Relaxed structures from a DFT study of Se on Si's site at the 30° Shockley partial in Si (Fd-3m)

They can include metastable forms and reference structures, such as a clean host or a free molecule. Learned potentials proposed many of the starting structures, and made any amorphous part.

The defect in the dipole's cell (SeSi575, charge +1, net moment 1 μB), relaxed in r2SCAN:
576
Lattice="20.5541 -18.8822 0.9265 19.5229 18.8822 -0.7957 0 0 15.3992" pbc="T T T"
Si 11.992 9.03 -0.319
Si 27.569 9.818 -0.257
Si 16.498 5.889 -0.151
Si 25.382 6.671 -0.17
Si 25.362 9.02 -0.181
Si 14.232 9.81 -0.205
Si 14.259 12.178 -0.186
Si 16.548 3.533 -0.083
Si 23.226 3.53 -0.066
Si 23.172 5.883 -0.12
Si 18.723 6.668 -0.121
Si 18.706 9.024 -0.139
Si 20.929 9.807 -0.133
Si 20.939 12.163 -0.106
Si 23.158 12.95 -0.131
Si 16.501 12.952 -0.118
Si 23.194 15.306 -0.067
Si 21.018 2.74 -0.042
Si 16.56 15.311 -0.046
Si 18.802 16.106 -0.02
Si 12.378 -0.411 0.141
Si 18.918 -0.398 0.088
Si 14.549 0.389 0.07
Si 21.125 0.387 0.072
Si 12.421 -2.779 0.266
Si 25.757 -2.744 0.252
Si 28.09 -6.657 0.401
Si 10.288 -6.035 0.435
Si 10.283 -3.726 0.436
Si 30.327 -3.446 0.429
Si 30.328 -5.841 0.502
Si 8.049 -6.73 0.559
Si 5.877 -2.771 0.671
Si 32.604 -2.742 0.802
Si 5.952 -0.39 0.846
Si 3.788 0.411 0.937
Si 32.988 -0.406 1.148
Si 39.544 -0.407 1.067
Si 37.348 0.4 1.121
Si 4.064 2.765 1.16
Si 6.333 3.53 1.241
Si 6.376 5.895 1.318
Si 33.147 3.601 1.406
Si 33.129 5.949 1.468
Si 8.626 6.648 1.518
Si 30.91 2.956 1.593
Si 28.706 6.701 1.625
Si 28.692 9.046 1.64
Si 10.874 9.841 1.579
Si 9.185 -0.624 1.716
Si 10.949 2.695 1.68
Si 13.135 5.88 1.68
Si 26.505 5.896 1.745
Si 15.356 9.031 1.735
Si 13.172 3.517 1.762
Si 26.547 3.543 1.797
Si 19.841 5.881 1.812
Si 15.365 6.669 1.758
Si 22.058 6.665 1.803
Si 22.037 9.017 1.788
Si 17.589 9.809 1.782
Si 24.252 9.8 1.752
Si 24.254 12.149 1.775
Si 17.608 12.168 1.809
Si 19.837 12.953 1.827
Si 28.807 -0.389 1.933
Si 17.678 2.744 1.864
Si 24.349 2.743 1.86
Si 19.895 3.527 1.871
Si 19.888 15.31 1.897
Si 22.113 16.107 1.881
Si 15.596 -0.4 2.043
Si 22.282 -0.401 1.989
Si 11.245 0.368 2.037
Si 17.801 0.391 2.006
Si 24.494 0.391 1.959
Se 30.974 0.608 2.005
Si 17.963 -16.113 2.091
Si 20.191 -15.317 2.075
Si 20.24 -12.959 2.148
Si 20.177 -3.536 2.115
Si 15.724 -2.754 2.129
Si 22.396 -2.754 2.122
Si 15.824 -12.161 2.198
Si 22.472 -12.175 2.166
Si 15.819 -9.81 2.226
Si 22.489 -9.814 2.196
Si 18.037 -9.027 2.19
Si 24.724 -9.034 2.244
Si 18.014 -6.674 2.179
Si 24.715 -6.669 2.223
Si 13.57 -5.906 2.242
Si 20.232 -5.89 2.17
Si 13.526 -3.553 2.192
Si 26.907 -3.508 2.219
Si 11.388 -9.065 2.347
Si 26.951 -5.88 2.3
Si 9.169 -2.884 2.327
Si 29.157 -2.709 2.305
Si 29.2 -9.851 2.402
Si 11.375 -6.727 2.37
Si 31.448 -6.657 2.466
Si 6.941 -5.955 2.499
Si 6.961 -3.617 2.545
Si 33.697 -5.904 2.655
Si 33.742 -3.536 2.736
Si 7.256 0.366 2.695
Si 36.01 -2.774 2.813
Si 2.72 -0.407 2.854
Si 0.53 0.4 2.903
Si 36.252 -0.415 3.036
Si 34.077 0.413 3.108
Si 7.477 2.707 3.149
Si 34.187 2.782 3.311
Si 32.032 6.71 3.422
Si 9.747 3.434 3.536
Si 9.752 5.825 3.477
Si 29.808 5.972 3.547
Si 11.992 9.031 3.532
Si 29.808 3.637 3.57
Si 11.987 6.649 3.578
Si 14.229 9.816 3.646
Si 27.58 9.813 3.583
Si 14.317 2.736 3.728
Si 27.647 2.769 3.729
Si 16.493 5.884 3.699
Si 23.18 5.883 3.725
Si 18.719 6.665 3.728
Si 25.39 6.674 3.676
Si 18.706 9.023 3.709
Si 25.367 9.025 3.665
Si 20.929 9.807 3.715
Si 14.252 12.187 3.67
Si 20.945 12.165 3.74
Si 16.495 12.954 3.735
Si 23.167 12.951 3.715
Si 21.025 2.741 3.804
Si 16.542 3.526 3.768
Si 23.233 3.529 3.781
Si 16.549 15.312 3.813
Si 23.215 15.309 3.777
Si 18.788 16.106 3.834
Si 18.954 -0.397 3.921
Si 25.578 -0.4 3.92
Si 14.438 0.386 3.949
Si 21.158 0.389 3.902
Si 27.776 0.417 3.891
Si 21.277 -16.115 3.991
Si 16.881 -15.312 4.04
Si 23.519 -15.32 4.018
Si 19.055 -2.75 4.028
Si 12.226 -0.428 4.047
Si 16.915 -12.955 4.11
Si 23.575 -12.961 4.093
Si 19.136 -12.171 4.082
Si 19.145 -9.814 4.112
Si 21.369 -9.032 4.117
Si 21.351 -6.675 4.103
Si 16.902 -5.893 4.105
Si 23.578 -5.896 4.132
Si 16.847 -3.54 4.053
Si 23.526 -3.539 4.068
Si 12.415 -2.774 4.122
Si 25.751 -2.748 4.114
Si 25.818 -12.187 4.159
Si 12.507 -9.838 4.241
Si 25.842 -9.82 4.183
Si 14.712 -9.032 4.163
Si 14.691 -6.682 4.154
Si 28.082 -9.04 4.299
Si 28.089 -6.66 4.255
Si 10.244 -5.914 4.291
Si 10.225 -3.553 4.299
Si 30.339 -3.451 4.311
Si 8.045 -6.723 4.405
Si 30.326 -5.842 4.354
Si 5.918 -2.791 4.511
Si 6.132 -0.429 4.633
Si 32.617 -2.74 4.66
Si 3.925 0.392 4.74
Si 39.491 -0.408 4.94
Si 32.922 -0.404 4.998
Si 37.298 0.398 5.008
Si 4.084 2.756 4.999
Si 6.346 3.52 5.075
Si 6.385 5.888 5.159
Si 33.133 3.624 5.27
Si 33.14 5.959 5.328
Si 8.63 6.646 5.363
Si 10.874 9.842 5.429
Si 10.922 2.681 5.544
Si 30.933 2.891 5.472
Si 13.126 5.869 5.533
Si 28.699 6.713 5.499
Si 28.69 9.052 5.495
Si 13.158 3.501 5.616
Si 26.499 5.901 5.598
Si 15.36 6.661 5.607
Si 22.06 6.664 5.648
Si 15.355 9.025 5.581
Si 22.037 9.016 5.635
Si 17.589 9.804 5.63
Si 24.252 9.798 5.6
Si 24.25 12.146 5.628
Si 30.976 0.605 5.689
Si 17.683 2.745 5.709
Si 24.341 2.745 5.715
Si 19.899 3.527 5.717
Si 26.537 3.549 5.656
Si 19.843 5.881 5.658
Si 17.611 12.164 5.655
Si 19.841 12.951 5.672
Si 19.895 15.309 5.738
Si 22.123 16.108 5.72
Si 15.631 -0.4 5.847
Si 28.907 -0.391 5.84
Si 17.827 0.393 5.826
Si 24.454 0.392 5.832
Si 17.953 -16.116 5.95
Si 20.182 -15.318 5.929
Si 22.254 -0.403 5.85
Si 20.234 -12.961 6
Si 22.464 -12.175 6.018
Si 22.483 -9.816 6.046
Si 18.039 -9.024 6.042
Si 18.014 -6.671 6.032
Si 20.231 -5.89 6.022
Si 13.533 -3.556 6.04
Si 20.174 -3.536 5.966
Si 15.73 -2.754 5.97
Si 22.391 -2.755 5.973
Si 11.09 0.349 5.987
Si 15.828 -12.151 6.051
Si 15.823 -9.803 6.079
Si 24.717 -9.039 6.095
Si 24.707 -6.677 6.074
Si 13.575 -5.908 6.083
Si 26.902 -3.528 6.075
Si 11.388 -9.068 6.171
Si 11.379 -6.731 6.17
Si 26.94 -5.891 6.152
Si 29.134 -2.722 6.168
Si 29.2 -9.853 6.251
Si 31.445 -6.657 6.32
Si 9.143 -2.873 6.304
Si 6.936 -5.958 6.353
Si 6.943 -3.621 6.423
Si 33.691 -5.897 6.515
Si 33.733 -3.528 6.599
Si 2.776 -0.405 6.649
Si 7.092 0.395 6.647
Si 35.998 -2.765 6.671
Si 0.582 0.399 6.71
Si 36.179 -0.404 6.924
Si 9.142 -0.621 6.959
Si 33.969 0.405 6.997
Si 7.449 2.724 7.019
Si 34.168 2.771 7.162
Si 9.745 5.83 7.33
Si 32.024 6.728 7.275
Si 9.732 3.442 7.392
Si 29.817 3.619 7.42
Si 29.809 5.959 7.412
Si 11.983 6.649 7.428
Si 11.992 9.029 7.38
Si 27.568 9.82 7.43
Si 16.499 5.889 7.547
Si 25.38 6.673 7.527
Si 25.361 9.021 7.515
Si 14.232 9.809 7.494
Si 14.26 12.176 7.512
Si 14.33 2.737 7.574
Si 27.648 2.77 7.577
Si 16.549 3.532 7.615
Si 23.223 3.531 7.633
Si 23.171 5.883 7.576
Si 18.724 6.667 7.576
Si 18.707 9.023 7.559
Si 20.93 9.806 7.564
Si 20.94 12.162 7.591
Si 23.159 12.949 7.566
Si 16.502 12.95 7.58
Si 23.194 15.305 7.63
Si 27.755 0.417 7.713
Si 21.016 2.74 7.655
Si 16.563 15.309 7.651
Si 18.805 16.105 7.678
Si 21.289 -16.116 7.833
Si 12.379 -0.411 7.84
Si 18.918 -0.397 7.78
Si 25.571 -0.401 7.769
Si 14.551 0.389 7.768
Si 21.124 0.387 7.76
Si 16.865 -15.319 7.896
Si 23.529 -15.324 7.858
Si 23.58 -12.965 7.937
Si 19.132 -12.174 7.934
Si 16.84 -3.535 7.904
Si 23.522 -3.542 7.919
Si 19.049 -2.75 7.88
Si 16.91 -12.961 7.961
Si 25.823 -12.195 8.004
Si 19.144 -9.817 7.963
Si 25.843 -9.827 8.03
Si 14.708 -9.028 8.014
Si 21.368 -9.034 7.968
Si 14.683 -6.679 8.007
Si 21.35 -6.677 7.953
Si 16.894 -5.889 7.956
Si 23.575 -5.898 7.983
Si 12.422 -2.778 7.964
Si 25.744 -2.751 7.962
Si 12.494 -9.811 8.095
Si 28.081 -9.045 8.149
Si 28.084 -6.666 8.106
Si 10.288 -6.035 8.133
Si 10.284 -3.726 8.134
Si 30.321 -5.846 8.208
Si 30.328 -3.458 8.159
Si 8.049 -6.729 8.25
Si 5.878 -2.773 8.368
Si 32.594 -2.712 8.517
Si 5.953 -0.392 8.543
Si 3.788 0.41 8.633
Si 39.562 -0.41 8.761
Si 37.376 0.397 8.811
Si 32.81 -0.364 8.929
Si 4.065 2.764 8.858
Si 6.333 3.529 8.941
Si 6.376 5.894 9.017
Si 33.114 3.609 9.12
Si 33.134 5.949 9.173
Si 8.625 6.646 9.217
Si 30.903 2.887 9.347
Si 28.683 6.749 9.33
Si 28.681 9.079 9.341
Si 10.875 9.836 9.279
Si 9.185 -0.624 9.415
Si 10.949 2.694 9.379
Si 13.136 5.879 9.379
Si 26.496 5.906 9.446
Si 15.358 9.029 9.433
Si 13.173 3.516 9.461
Si 26.535 3.553 9.501
Si 19.841 5.881 9.511
Si 15.367 6.667 9.457
Si 22.058 6.665 9.502
Si 22.037 9.018 9.487
Si 17.59 9.807 9.481
Si 24.252 9.801 9.45
Si 24.254 12.149 9.474
Si 17.61 12.166 9.507
Si 19.839 12.951 9.526
Si 17.678 2.745 9.563
Si 24.339 2.748 9.562
Si 19.895 3.527 9.57
Si 19.891 15.308 9.595
Si 22.116 16.106 9.58
Si 15.599 -0.398 9.741
Si 22.248 -0.402 9.693
Si 28.819 -0.382 9.666
Si 11.245 0.368 9.736
Si 17.804 0.392 9.704
Si 24.441 0.394 9.67
Si 17.971 -16.117 9.789
Si 20.195 -15.318 9.773
Si 20.241 -12.962 9.847
Si 20.173 -3.537 9.815
Si 15.726 -2.752 9.828
Si 22.389 -2.754 9.823
Si 15.822 -12.155 9.899
Si 22.47 -12.178 9.865
Si 15.821 -9.806 9.927
Si 22.485 -9.819 9.895
Si 18.037 -9.025 9.89
Si 24.717 -9.042 9.944
Si 18.013 -6.673 9.879
Si 24.705 -6.681 9.923
Si 13.571 -5.902 9.941
Si 20.23 -5.891 9.87
Si 13.527 -3.549 9.891
Si 26.895 -3.531 9.924
Si 30.882 0.621 9.929
Si 11.386 -9.057 10.048
Si 26.936 -5.894 10.002
Si 9.169 -2.884 10.026
Si 29.118 -2.709 10.007
Si 29.2 -9.854 10.102
Si 11.375 -6.721 10.07
Si 31.451 -6.665 10.163
Si 6.942 -5.957 10.196
Si 6.961 -3.618 10.243
Si 33.7 -5.907 10.352
Si 33.748 -3.542 10.418
Si 7.254 0.365 10.395
Si 36.016 -2.775 10.506
Si 2.727 -0.408 10.554
Si 0.54 0.399 10.601
Si 36.293 -0.421 10.719
Si 34.129 0.385 10.775
Si 7.477 2.706 10.849
Si 34.204 2.763 10.989
Si 32.027 6.722 11.116
Si 9.747 3.432 11.236
Si 29.788 3.725 11.238
Si 9.752 5.824 11.176
Si 29.787 6.033 11.246
Si 11.993 9.028 11.231
Si 11.988 6.647 11.277
Si 14.231 9.812 11.346
Si 27.574 9.825 11.291
Si 14.317 2.737 11.428
Si 27.652 2.773 11.418
Si 16.494 5.884 11.399
Si 23.176 5.886 11.428
Si 18.72 6.665 11.428
Si 25.384 6.681 11.377
Si 18.706 9.023 11.41
Si 25.364 9.03 11.367
Si 20.93 9.807 11.415
Si 14.256 12.182 11.364
Si 20.946 12.164 11.441
Si 16.498 12.951 11.433
Si 23.168 12.951 11.416
Si 21.02 2.743 11.506
Si 16.543 3.526 11.468
Si 23.225 3.533 11.482
Si 16.555 15.309 11.503
Si 23.216 15.308 11.478
Si 18.794 16.104 11.532
Si 18.947 -0.396 11.627
Si 25.52 -0.399 11.624
Si 14.441 0.387 11.649
Si 21.147 0.39 11.613
Si 27.691 0.406 11.558
Si 21.282 -16.115 11.689
Si 16.886 -15.312 11.734
Si 23.522 -15.321 11.718
Si 19.054 -2.749 11.73
Si 12.227 -0.427 11.746
Si 16.919 -12.956 11.804
Si 23.577 -12.962 11.793
Si 19.139 -12.17 11.78
Si 19.145 -9.814 11.811
Si 21.369 -9.033 11.817
Si 21.348 -6.677 11.804
Si 16.902 -5.891 11.805
Si 23.574 -5.899 11.832
Si 16.847 -3.538 11.753
Si 23.52 -3.543 11.769
Si 12.416 -2.773 11.822
Si 25.739 -2.747 11.809
Si 25.819 -12.188 11.859
Si 12.509 -9.829 11.941
Si 25.843 -9.821 11.882
Si 14.713 -9.026 11.861
Si 14.692 -6.677 11.854
Si 28.083 -9.042 11.999
Si 28.09 -6.662 11.951
Si 10.244 -5.911 11.992
Si 30.329 -5.845 12.047
Si 10.225 -3.551 11.999
Si 30.344 -3.457 11.985
Si 8.043 -6.714 12.11
Si 5.919 -2.794 12.212
Si 32.631 -2.741 12.337
Si 6.132 -0.431 12.335
Si 3.925 0.391 12.444
Si 30.937 0.613 12.394
Si 39.509 -0.41 12.641
Si 32.99 -0.409 12.659
Si 37.323 0.398 12.691
Si 4.084 2.756 12.7
Si 6.347 3.52 12.775
Si 33.137 3.623 12.931
Si 6.385 5.888 12.859
Si 33.143 5.959 13.013
Si 30.943 2.864 13.052
Si 8.631 6.646 13.063
Si 10.875 9.84 13.128
Si 10.922 2.681 13.244
Si 13.126 5.869 13.233
Si 28.69 6.731 13.203
Si 28.686 9.067 13.206
Si 13.158 3.501 13.316
Si 26.533 3.553 13.337
Si 26.495 5.905 13.298
Si 15.36 6.661 13.308
Si 15.355 9.025 13.282
Si 22.036 9.017 13.338
Si 17.589 9.805 13.331
Si 24.251 9.799 13.303
Si 24.249 12.147 13.33
Si 28.999 -0.358 13.395
Si 17.682 2.746 13.412
Si 24.338 2.748 13.414
Si 19.897 3.528 13.42
Si 19.842 5.882 13.361
Si 22.058 6.665 13.352
Si 17.611 12.164 13.355
Si 19.841 12.951 13.373
Si 19.895 15.309 13.439
Si 22.123 16.108 13.421
Si 15.63 -0.4 13.55
Si 17.825 0.393 13.532
Si 24.442 0.395 13.542
Si 17.964 -16.115 13.64
Si 20.19 -15.316 13.627
Si 22.246 -0.402 13.564
Si 20.238 -12.959 13.698
Si 22.468 -12.172 13.717
Si 15.83 -12.15 13.743
Si 22.487 -9.813 13.746
Si 18.04 -9.023 13.741
Si 18.013 -6.671 13.733
Si 20.231 -5.89 13.723
Si 13.533 -3.554 13.741
Si 20.173 -3.536 13.667
Si 15.73 -2.753 13.671
Si 22.389 -2.754 13.675
Si 11.09 0.349 13.687
Si 15.824 -9.802 13.776
Si 24.721 -9.034 13.794
Si 24.714 -6.67 13.771
Si 13.575 -5.907 13.784
Si 26.949 -5.88 13.846
Si 26.915 -3.513 13.764
Si 29.151 -2.69 13.828
Si 29.201 -9.853 13.95
Si 11.387 -9.065 13.871
Si 11.378 -6.728 13.871
Si 31.448 -6.659 14.012
Si 9.143 -2.873 14.005
Si 6.935 -5.957 14.06
Si 6.943 -3.621 14.127
Si 33.694 -5.904 14.21
Si 33.743 -3.536 14.275
Si 7.092 0.394 14.348
Si 36.005 -2.773 14.363
Si 2.775 -0.405 14.355
Si 0.58 0.399 14.418
Si 36.202 -0.412 14.604
Si 34.013 0.434 14.618
Si 9.142 -0.621 14.66
Si 7.448 2.724 14.719
Si 34.181 2.79 14.827
Si 29.831 3.566 15.028
Si 9.745 5.83 15.03
Si 32.031 6.722 14.961
Si 9.732 3.442 15.092
Si 29.828 5.927 15.084
Si 11.983 6.65 15.128
Si 27.844 0.43 15.32
Si 14.329 2.737 15.275
Si 27.65 2.776 15.258
Si 25.632 -0.396 15.443
Si 21.289 -16.115 15.534
Si 16.88 -15.311 15.585
Si 23.53 -15.323 15.559
Si 23.581 -12.963 15.637
Si 19.136 -12.17 15.632
Si 16.84 -3.536 15.605
Si 23.53 -3.535 15.616
Si 19.048 -2.75 15.581
Si 16.914 -12.955 15.655
Si 25.824 -12.192 15.704
Si 19.147 -9.813 15.662
Si 25.846 -9.822 15.729
Si 14.708 -9.031 15.712
Si 21.371 -9.03 15.668
Si 14.682 -6.681 15.707
Si 21.355 -6.673 15.653
Si 16.893 -5.89 15.656
Si 23.582 -5.892 15.681
Si 12.494 -9.814 15.791
Si 28.085 -9.04 15.847
